{"formula": "Eu2CN2Cl2", "sg": "C2/m", "case": "(010) surface, 10.3 Å film", "xc": "HSE", "ionization potential (IP) [eV]": 3.74}
{"formula": "BeHgZnTe₃", "sg": "Imm2", "case": "(0 1 0) surface plane, film 4.3 angstroms in thickness", "xc": "r²SCAN", "ionization potential (IP) [eV]": 5.18}
{"formula": "Al₆Te₅Se", "case": "two-dimensional (2D) nanosheet", "xc": "WC", "remark": "doubtful", "ionization potential (IP) [eV]": 5.12}
{"formula": "SrMgIrO₆", "sg": "P312", "case": "(112̄0) surface plane, film 10.4 angstroms in thickness", "xc": "HSE", "ionization potential (IP) [eV]": 6.46}
{"formula": "MgCd₃HgTe₅", "sg": "Cm", "case": "(0 1 0) surface plane, film 6.9 angstroms in thickness", "xc": "WC", "ionization potential (IP) [eV]": 5.27}
{"formula": "Cd₂OTe", "sg": "I4̄2d", "case": "(1 1 0) surface plane, film 6.1 angstroms in thickness", "xc": "r2SCAN+rVV10", "ionization potential (IP) [eV]": 5.44}
{"formula": "rhodium bromide", "case": "two-dimensional (2D) nanosheet", "xc": "r2SCAN+D3(BJ)-ATM", "ionization potential (IP) [eV]": 6.41}
{"formula": "CdHg₂S₃", "sg": "I4̄m2", "case": "(1 0 0) surface plane, film 8.3 angstroms in thickness", "xc": "r²SCAN", "ionization potential (IP) [eV]": 5.93}
{"formula": "KCaClBr2", "sg": "Cmcm", "case": "(110) surface, 12.1 Å film", "xc": "r²SCAN", "ionization potential (IP) [eV]": 6.75}
{"formula": "NdAlH₆", "sg": "R3̄m", "case": "(112̄0) surface plane, film 15.7 angstroms in thickness", "xc": "PBEsol+SOC", "remark": "doubtful", "ionization potential (IP) [eV]": 4.79}
{"formula": "fluorite-type radium difluoride", "case": "(1 1 0) surface plane, film 9.0 angstroms in thickness", "xc": "r2SCAN+D4+SOC", "ionization potential (IP) [eV]": 6.49}
{"formula": "TiS₂I₂", "case": "two-dimensional (2D) nanosheet", "xc": "HSE", "ionization potential (IP) [eV]": 6.44}